Q: What does DFT (r2SCAN) give for the Ir-Ga compound IrGa (space group Pnma)?
A: The bulk elastic modulus is 154 GPa.

Task: estimate the DFT-PBEsol result for Cs2GeCl2At2 (space group I4/mmm) (at the lattice parameters of Cs2SnCl2At2).
Answer: bulk elastic modulus 8 GPa

Task: estimate the SevenNet-l3i5 (machine-learned potential) result for ZnCu2GeSe3Te (space group Cm).
Answer: bulk elastic modulus 57 GPa

Task: estimate the PET-OMat-S (machine-learned potential) result for the Sc-Zn-Au-Ag compound Sc4ZnAuAg6 (space group I4mm).
Answer: bulk elastic modulus 88 GPa

Task: estimate the DFT-PBEsol result for the potassium iridium selenide KIrSe2 (space group P-3m1).
Answer: bulk elastic modulus 63 GPa

Q: What does DFT (r2SCAN) give for Cs3TeO3F3 (space group R3)?
A: The bulk elastic modulus is 33 GPa.

Task: estimate the MACE-MPA-0 (machine-learned potential) result for Ag4Al (space group R-3m).
Answer: bulk elastic modulus 79 GPa

Q: What does hybrid DFT (HSE06) give for Ba2ZrO2Se2 (space group I4/mmm) (on the lattice of Sr2ZrO2Se2)?
A: The bulk elastic modulus is 103 GPa.

Q: What does SevenNet-l3i5 (machine-learned potential) give for Mn2SeTe (space group Pmmn) (remark: not the ground state)?
A: The bulk elastic modulus is 44 GPa.

Q: What does EAM (force field) give for the Ti-Co compound TiCo5 (space group F-43m)?
A: The bulk elastic modulus is 166 GPa.

Task: estimate the DFT-PBEsol result for the Ba-Co compound Ba4Co (space group Pm-3m).
Answer: bulk elastic modulus 14 GPa

Q: What does PET-OMat-S (machine-learned potential) give for the manganese chromium gallium oxide Mn2CrGaO6 (space group R3)?
A: The bulk elastic modulus is 169 GPa.

Task: estimate the PET-OMat-S (machine-learned potential) result for Ti3Nb2C4 (space group C2/m).
Answer: bulk elastic modulus 206 GPa

Q: What does SevenNet-l3i5 (machine-learned potential) give for CaCdPH (space group P63mc)?
A: The bulk elastic modulus is 53 GPa.

Q: What does rVV10 give for V2MoWS8 (space group Pmm2)?
A: The bulk elastic modulus is 55 GPa.

Task: estimate the PET-OMat-S (machine-learned potential) result for the Rh-Ir compound Rh4Ir (space group R-3m).
Answer: bulk elastic modulus 262 GPa

Q: What does DFT-PBEsol give for the Rh-Co-Zn-Al compound RhCoZnAl (space group F-43m)?
A: The bulk elastic modulus is 198 GPa.

Task: estimate the MACE-MPA-0 (machine-learned potential) result for the scandium ruthenium sulfide Sc6RuS2 (space group P-62m).
Answer: bulk elastic modulus 81 GPa

Task: estimate the EAM (force field) result for the W-Pt compound WPt7 (space group I4/mmm).
Answer: bulk elastic modulus 242 GPa

Q: What does PET-OMat-S (machine-learned potential) give for the Pd-Cu-Sn compound PdCu2Sn4 (space group R-3m)?
A: The bulk elastic modulus is 79 GPa.

Task: estimate the DFT-PBEsol result for the Sr-Mg-Zn-In compound SrMgZn2In2 (space group P-3m1).
Answer: bulk elastic modulus 47 GPa

Q: What does MACE-MPA-0 (machine-learned potential) give for the Fe-Ga-Tl compound Fe3GaTl2 (space group P4/mmm)?
A: The bulk elastic modulus is 65 GPa.

Task: estimate the MACE-MPA-0 (machine-learned potential) result for the strontium calcium oxide SrCaO2 (space group P-3m1).
Answer: bulk elastic modulus 94 GPa

Q: What does SevenNet-l3i5+D3(BJ) (machine-learned potential) give for NaLaSn2O6 (space group P4/mmm)?
A: The bulk elastic modulus is 157 GPa.

Q: What does DFT (r2SCAN) give for the Ca-La-Au-Cu compound CaLaAuCu (space group F-43m)?
A: The bulk elastic modulus is 62 GPa.

Q: What does DFT-PBEsol give for Li2RbBrCl2 (space group Immm)?
A: The bulk elastic modulus is 23 GPa.

Q: What does PET-OMAD-S (machine-learned potential) give for the zirconium molybdenum silicide Zr2MoSi2 (space group P4/mbm)?
A: The bulk elastic modulus is 156 GPa.

Task: estimate the PET-OMat-S (machine-learned potential) result for the Lu-Ru-Ga-Zn compound Lu3RuGa2Zn3 (space group P-62m).
Answer: bulk elastic modulus 81 GPa

Task: estimate the DFT-PBEsol result for FeCoIn (space group I4mm).
Answer: bulk elastic modulus 144 GPa

Task: estimate the DFT (r2SCAN) result for ZnHfNbC (space group P2/m).
Answer: bulk elastic modulus 147 GPa

Task: estimate the DFT-PBEsol result for the potassium iridium sulfide KIrS2 (space group P-3m1).
Answer: bulk elastic modulus 78 GPa

Task: estimate the DFT-PBEsol result for the Ni-In-Sn compound NiInSn (space group F-43m).
Answer: bulk elastic modulus 94 GPa